V2CO (space group R-3m, no. 166), (11-20) surface plane, 8.7 Å thick film | DFT-LDA | surface formation energy: 2.76 J/m2
SnCuO2 (space group P4mm), sheet, 4 layers | PBE+D3(BJ) (remark: doubtful) | work function Φ: 5.17 eV
CrKP2S7 (space group C2, no. 5) | rev-vdW-DF2+U | maximum spin magnetic moment on a single atom: 3.169 μB
PtHfS4, 2D form | GGA-PBEsol | ionization potential (IP): 5.98 eV
Al2NiCo (space group P4/mmm, no. 123), (110) surface plane, 4.1 Å thick film | GGA-PBE | work function Φ: 4.75 eV
Ti2S2TeSe (space group Pm, no. 6) | PBE+D3(BJ) | calculated energy gap: 0.00 eV
Ga3InN4 (space group P3m1, no. 156), Ga-site Mn (Mn_Ga) (site 2 of 3), 16.7% Mn doping | GGA-PBEsol (remark: doubtful: the moment doesn't fit the electron count, so bands are partly filled on this k-mesh) | total spin moment per cell: 3.63 μB | maximum spin magnetic moment on a single atom: 3.273 μB
MoWSi4 (space group P21/m, no. 11), Si-site Bi (Bi_Si) (next to 3 Mo, 5 Si and 2 W), 6.25% Bi doping | r2SCAN meta-GGA | electronic DOS in a window of about ±0.4 eV centered on the Fermi energy: 0.151 states/eV per atom
zinc metavanadate (space group C2, no. 5), neutral missing O atom (Va_O) (site 3 of 3), 36-site supercell | GGA-PBE | largest displacement of a host atom: 1.131 Å
γ-InSe (space group R3m), sheet, 3 layers | PBE+D3(BJ) | ionization potential (IP): 5.48 eV
gallium monotelluride, 2D form | GGA-PBEsol | a-axis length: 4.051 Å | vertical distance between the top and bottom atoms: 4.987 Å
ilmenite-type MgGeO3 (space group R-3) | DFT-LDA | enthalpy of formation: -2.57 eV per atom; vs expt.: MgGeO3 (phase not stated): formation enthalpy = -1208.3 kJ/mol (298 K)